r2SCAN gives a Zn atom (neighbours O at 1.92, 1.95 and 1.97 Å; H at 1.71 Å; nearest metal In at 2.90 Å; 1.71 Å from the defect) at interstitial H (charge -1; as H on metal; nearest metals Zn at 1.7 Å, In at 1.9 Å, Ga at 2.9 Å, In at 3.1 Å and Ga at 3.5 Å) in amorphous InGaZnO4 (cooled at 270 K/ps) (remark: such values missed their lab check; a learned potential made the glass; usually not the lowest form at this charge; includes a lasting rearrangement of the glass) a C_Q(⁶⁷Zn) of 14.6 MHz and a quadrupolar asymmetry of 0.51.